DFT results

## MoErO4Cl (C2/m, no. 12), Cl-site vacancy (VCl), in the growth that favours it most
r²SCAN with HSE06 band edges results
remark: further charges may be stable
ΔHf (EF = E_VBM + Eg/2): -0.05 eV

## PdLa2BaO5 (P4/mbm, no. 127)
r2SCAN results
energy above the convex hull: 0.0 meV/atom
cohesive energy (E_coh): 6.03 eV per atom
calculated density: 7.09 g/cm3

## Ni3Ge2O5(OH)4 (P31m)
r²SCAN+U+rVV10 results
vertical distance between the top and bottom atoms of a layer: 5.39 Å
single-layer strain on separation from the parent crystal: 0.0 %
layer-to-layer distance in the crystal: 7.35 Å
minimum interlayer atom–atom distance: 1.94 Å

## Bi4Ta2O11 (P-1), interstitial H
HSE06 results
(+1/-1) charge transition level above the VBM: 3.27 eV
(+1/-1) charge transition level below the CBM: 0.79 eV

## ZnCa5O6 (C2/m, no. 12), Ca-site vacancy (VCa), site 2a at 0 0 0
r²SCAN with HSE06 band edges results
remark: further charges may be stable
(-1/-2) charge transition level above the VBM: 1.12 eV
(-1/-2) charge transition level below the CBM: 4.02 eV

## Y2Si2O7 (P21/m), C on O's site, site 2e at 0.99 0.25 0.34
r²SCAN with HSE06 band edges results
remark: further charges may be stable
(+4/+2) charge transition level above the VBM: 2.66 eV
(+4/+2) charge transition level below the CBM: 4.41 eV
(+2/0) charge transition level above the VBM: 2.76 eV
(+2/0) charge transition level below the CBM: 4.31 eV
(-1/-2) charge transition level above the VBM: 4.51 eV
(-1/-2) charge transition level below the CBM: 2.56 eV

## Nb3Sb2Te5 (I-43m, no. 217), Te-site vacancy (VTe), site 8c at 0.34 0.34 0.34
r²SCAN with HSE06 band edges results
ZPL of the conduction-band-to-defect transition (initial charge state +1): 0.68 eV
E_rel (e⁻ capture at q = +1): 0.03 eV
Eem (radiative e⁻ capture, initial charge +1): 0.65 eV
emission FWHM at 300 K for electron capture in charge state +1: 0.09 eV

## Mn2BaF6 (P-31m, no. 162), (10-10) surface, top layer a half-occupied layer of BaF2, then Mn
r²SCAN+U results
specific surface energy: 0.59 J/m²

## SrBi3 (Pm-3m), (100) surface, ending in half a plane of Bi over SrBi
r²SCAN+rVV10 results
E_vac − EF: 4.12 eV

## W5Ge3 (I4/mcm, no. 140), (110) surface, top layer a half-occupied layer of Ge, then W2Ge
r2SCAN results
E_vac − EF: 4.70 eV

## K3BAs2 (C2/c), interstitial K
HSE06 results
(+1/0) charge transition level above the VBM: 1.96 eV
(+1/0) charge transition level below the CBM: 0.14 eV

## CuMgP (Pnma, no. 62), S atom occupying a P lattice site (SP)
HSE06 results
remark: further charges may be stable
(+1/0) charge transition level above the VBM: 0.49 eV
(+1/0) charge transition level below the CBM: 0.00 eV

## γ-TeO2 (P212121), interstitial H, in the growth that favours it most
r²SCAN with HSE06 band edges results
ΔHf (EF = E_VBM + Eg/2): 0.48 eV

## LaRu2Al2B (P4/mmm), (100) surface, ending in LaRuB over RuAl2
r2SCAN results
E_vac − EF: 3.56 eV

## α-Al2O3, pair made of a La atom occupying an Al lattice site and an Al-site vacancy (LaAl–VAl)
HSE06 results
remark: La_Al–v_Al(-3) may not be converged; La_Al–v_Al can rearrange into a lower defect
(-1/-3) charge transition level above the VBM: 2.39 eV
(-1/-3) charge transition level below the CBM: 5.72 eV

## HgAgSbSe2 (P21/m, no. 11)
r²SCAN+rVV10 results
volume: 28.4 Å³ per atom

## BaTeS3 (Pnma, no. 62), (011) surface, top layer a half-occupied layer of Te, then S, from the bulk band edges
r²SCAN+rVV10 results
electron affinity χ: 3.43 eV

## Bi2Ba2O5 (P21/c, no. 14), Ni atom occupying a Bi lattice site (NiBi), in the growth that favours it most
r²SCAN with HSE06 band edges results
formation energy (charge -3, Fermi level at VBM): 8.29 eV

## Cd2Na14O9 (P-3, no. 147), N atom occupying an O lattice site (NO), site 6g at 0.04 0.69 0.66
r²SCAN with HSE06 band edges results
number of unpaired electrons per defect of charge +1: 2
number of unpaired electrons per defect of charge 0: 1
number of unpaired electrons per defect of charge -1: 0.00

## BiAg3Te4 (C2/m, no. 12), (001) surface, top layer Te, then AgBi
r²SCAN+rVV10 results
E_vac − EF: 4.79 eV

## HgMg3Se4 (Pmn21, no. 31), H at an interstitial site (H_{i}), in the growth that favours it most
r²SCAN+rVV10 with HSE06 band edges results
remark: further charges may be stable
ΔHf (EF = E_VBM + Eg/2): 1.30 eV

## RhSbO4 (I41md), (101) surface, ending in half a plane of Sb over O
r2SCAN results
average surface formation energy: 1.71 J/m²
mean surface stress (fxx + fyy)/2 (tension positive): 1.4 N/m

## AgInS2 (Pna21), interstitial H, in the growth that favours it most
r²SCAN with HSE06 band edges results
formation energy (charge +1, Fermi level at VBM): 0.18 eV
formation energy (charge 0, Fermi level at VBM): 1.76 eV
formation energy (charge -1, Fermi level at VBM): 3.45 eV

## AuNaS4O14 (P21/c, no. 14), (001) surface, top layer O, then O, S, O, O and O
r2SCAN results
calculated Eg(surface): 1.88 eV

## W3Y2Ba6O18 (R-3m, no. 166), (01-12) surface, top layer Y, then BaO
r2SCAN results
empty surface state depth below EC: 1.08 eV
average surface stress (fxx + fyy)/2 (positive in tension): 0.4 N/m

## Cu2MgSiSeS3 (Cm), Al on Si's site, in the growth that favours it most
r²SCAN with HSE06 band edges results
ΔHf (EF = E_VBM + Eg/2): -0.03 eV

## monoclinic Ga2O3, pair made of a Sn atom occupying a Ga lattice site and a Zn atom occupying a Ga lattice site (SnGa–ZnGa)
r2SCAN results
association energy (Sn_{Ga} (q = +1) + Zn_{Ga} (q = +1) → (Sn_{Ga}–Zn_{Ga}) (q = +2), positive means attraction): -0.19 eV
association energy (Sn_{Ga} (q = +1) + Zn_{Ga} (q = 0) → (Sn_{Ga}–Zn_{Ga}) (q = +1), positive means attraction): 0.09 eV
association energy (Sn_{Ga} (q = +1) + Zn_{Ga} (q = -1) → (Sn_{Ga}–Zn_{Ga}) (q = 0), positive means attraction): 0.48 eV

## In2Cu2TeS3 (C2, no. 5), F atom occupying a Te lattice site (FTe), in the growth that favours it most
r²SCAN with HSE06 band edges results
remark: further charges may be stable
ΔHf (EF = E_VBM + Eg/2): 0.80 eV

## beta-Si3N4 (P63/m, no. 176), Au at an interstitial site (Au_{i}), in the growth that favours it most
r²SCAN with HSE06 band edges results
ΔHf (EF = E_VBM + Eg/2): 4.53 eV

## theta-AlF3, interstitial Al (Al_{i})
DD-RSH-CAM results
(+3/+2) charge transition level above the VBM: 8.75 eV
(+3/+2) charge transition level below the CBM: 6.54 eV
(+2/+1) charge transition level above the VBM: 8.79 eV
(+2/+1) charge transition level below the CBM: 6.50 eV
(+1/0) charge transition level above the VBM: 11.70 eV
(+1/0) charge transition level below the CBM: 3.59 eV

## Hf2ZrC3 (P-3m1), (10-10) surface, ending in C (out of HfC) over Hf (out of HfC) and ZrC
r2SCAN results
specific surface energy: 3.62 J/m²

## pyroxmangite (MnSiO3) (P-1), Mn and Si on each other's sites, charge: 0
r²SCAN+U results
remark: ends as another defect, in which an exchanged atom lies far from the site that it was given
swap energy ΔE_swap for two nearby atoms: 1.18 eV